Calculated properties

With HSE06 on r2SCAN geometries, we obtain for an O atom (bonded to 1 In and 3 Zn; 3.85 Å from the defect) at an O vacancy holding one H (charge -1; as H on metal; the missing O was bonded to 1 Ga and 2 Zn; nearest metals Zn at 1.8 Å, Zn at 2.5 Å, Ga at 2.7 Å, Zn at 3.4 Å and Ga at 3.8 Å) in a-InGaZnO₄ (low density, 5.53 g/cc) (remark: such values missed their lab check; a learned potential made the glass; metals trap two of the electrons, and in HSE06 such forms are almost never as stable as charge +1) a quadrupole coupling C_Q of ¹⁷O of 2.33 MHz.